Simulation summary

| Formula | Case | Functional | Remark | C_Q(¹⁷O) [MHz] | EFG asymmetry parameter η |
|---|---|---|---|---|---|
| InGaZnO4 (amorphous) | O atom (bonded to 1 In, 1 Ga and 1 Zn; 3.10 Å from the defect) at an O vacancy (charge 0; the missing O was bonded to 1 In and 2 Ga; nearest metals Ga at 1.9 Å, In at 2.2 Å, Ga at 3.0 Å, In at 3.0 Å and Zn at 3.5 Å) | DFT (r2SCAN) | such values missed their lab check; a learned potential made the glass; includes a lasting rearrangement of the glass | 5.24 | 0.26 |